Simulation summary

Within r²SCAN, Sr₂Zn₄InAl₃ in P4̄m2 is found to have a lattice constant a of 4.375 Å and a lattice constant c of 11.19 Å.
Within HSE06, a neutral In antisite on the Zr site (site 1 of 2) in Zr₃In in I4/mmm (36-atom cell, Zr-rich) (remark: doubtful: it includes the strain energy of another functional's geometry) is found to have a formation energy of 0.95 eV.
Within r2SCAN+rVV10, a two-dimensional crystal of IrNiSe₄ in C2/m (3 layers) is found to have a work function of 5.57 eV.
The (010) surface of HgZn4S2Te3 in Cm (4.1 Å film) was studied in HSE06, where its mean distance to the nearest neighbour equals 2.395 Å, its distance between the film's outermost nuclei equals 3.167 Å and its shortest distance between two atoms equals 2.251 Å.
URhIn in P6̄2m was studied in HISS, where its density of states within about 0.2 eV of the Fermi level equals 0.552 states/eV per atom, its spin polarisation near the Fermi level equals 3.39 % and its largest spin moment on one atom equals 2.051 μB.
Within HSE06, Ti₆Sn₂Pt in P6̄2m is found to have a volume of 17.9 Å³ per atom.
Within HSE06+D3(BJ), a two-dimensional crystal of CdHgTe₂ in P2₁/c (2 layers) is found to have an electron effective mass of 0.14 electron masses.
A neutral Ca vacancy in CaLa₂SbN in P4/mmm (30-atom cell) was studied in HSEsol, where its density of states within about 0.4 eV of the Fermi level equals 0.453 states/eV per atom.
Within r²SCAN, a Cd dopant on an In site in YTl₂InBr₆ in R3 (1 in 4) is found to have a lattice constant a of 8.130 Å, a lattice constant c of 19.84 Å, a mean distance from the doped site to its 6 nearest neighbours of 3.140 Å and a change in volume per atom of -1.840 %.
La₄RhIn in C2/c was studied in r²SCAN, where its volume equals 31.1 Å³ per atom.
A Rh dopant on a Zr site in rock-salt ZrC in Fm3̄m (1 in 16) was studied in r²SCAN, where its density of states within about 0.4 eV of the Fermi level equals 0.249 states/eV per atom.
a (001)-oriented HfCoAl₂ surface in Cmcm (6.6 Å film) was studied in r²SCAN, where its mean distance to the nearest neighbour equals 2.453 Å, its distance between the film's outermost nuclei equals 5.782 Å and its shortest distance between two atoms equals 2.374 Å.
Within vdW-DF-cx, a (112̄0)-oriented BaPdO₃ surface in P6₃mc (5.7 Å film) is found to have a theoretical smallest direct gap of 1.617 eV.
Within SevenNet-0 (machine-learned potential), TaMn₂Si in Fm3̄m is found to have a lowest optical phonon at the zone centre (negative if imaginary) of 187.2 cm⁻¹.
a (001)-oriented Sc₂Zr₃C₄ surface in C2/m (14.1 Å film) was studied in vdW-DF3-opt2, where its density of states within about 0.2 eV of the Fermi level equals 0.485 states/eV per atom.
InGa₆P₃NSb₃ in Cm was studied in PET-OMat-S (machine-learned potential), where its shear modulus (Hill average) equals 33.21 GPa, its Young's modulus (Hill average) equals 83.49 GPa, its highest zone-centre vibration of the computed cell equals 506.9 cm⁻¹, its Poisson's ratio (Hill average) equals 0.257, its longitudinal speed of sound in a polycrystal equals 4.461 km/s and its transverse speed of sound in a polycrystal equals 2.551 km/s.
Within r²SCAN, a Mo dopant on a vanadium site in Rb₂CuVS₄ in Fddd (1 in 4) is found to have a theoretical widest gap near the Fermi level of 0.995 eV and a theoretical gap between filled and empty levels of 0.263 eV.
The (110) surface of Mg5ZnO6 in P-4m2 (7.9 Å film) was studied in HSE06, where its electron affinity equals 2.59 eV.
a (112̄0)-oriented HgIn₄P₄S surface in R3m (8.3 Å film) was studied in revTPSS, where its theoretical smallest direct gap equals 1.444 eV.
a (110)-oriented Ga₂GeTe surface in I4̄2d (12.6 Å film) was studied in HSE06, where its theoretical band gap equals 1.12 eV.
Within LDA, KGeF₃ in P2₁/m (remark: doubtful) is found to have an electron effective mass of 1.34 electron masses.
A neutral Hf antisite on the Ga site in Heusler HfCo₂Ga (32-atom cell) was studied in HSE06, where its density of states within about 0.4 eV of the Fermi level equals 0.466 states/eV per atom, its spin polarisation near the Fermi level equals -6.13 %, its net spin moment of the cell equals 10.74 μB and its largest spin moment on one atom equals 1.176 μB.
Within SCAN+rVV10, a neutral La vacancy in La2Ir4RhGe3 in P-4m2 (30-atom cell, from the pure elements) (remark: doubtful: it includes the strain energy of another functional's geometry) is found to have a formation energy of 5.72 eV.
Within PBEsol, a (110)-oriented NbRhCoGa surface in F4̄3m (8.6 Å film) is found to have a work function of 4.54 eV.
A neutral P vacancy (site 1 of 4) in Nb8AsP7 in P1 (32-atom cell) was studied in HLE17, where its theoretical gap between filled and empty levels equals 0.000 eV.
A neutral Al vacancy (site 3 of 5) in Pt₃NiCuAl₇ in Amm2 (24-atom cell, from the pure elements) was studied in HSE06 (remark: doubtful: it includes the strain energy of another functional's geometry), where its formation energy equals 3.38 eV.
Tl substituting for In (2-fold site) in In2SnBi2 in C2/m (1 in 12) was studied in r²SCAN, where its substitution energy equals -0.09 eV.
A neutral Sb vacancy in In₄As₃Sb in I4̄2m (32-atom cell) was studied in HSE06, where its theoretical widest gap near the Fermi level equals 0.529 eV and its theoretical gap between filled and empty levels equals 0.000 eV.
Within HSE06, a neutral Se vacancy in KCrSeTe in R3m (28-atom cell) is found to have a theoretical gap between filled and empty levels of 0.000 eV, a net spin moment of the cell of 23 μB and a largest spin moment on one atom of 3.643 μB.
Within PBEsol, a Zr dopant on a vanadium site in BaMgAg₂V₂O₈ in P3̄ (25% Zr) is found to have a net spin moment of the cell of 1 μB and a largest spin moment on one atom of 0.262 μB.
Within MACE-MPA-0 (machine-learned potential), Ti5Si3O in P63/mcm is found to have an elastic constant C44 of 71.86 GPa and a Poisson's ratio (Hill average) of 0.285.
Within r2SCAN+SOC, Hf₆FeGe₂ in P31m is found to have a density of states within about 0.4 eV of the Fermi level of 0.911 states/eV per atom.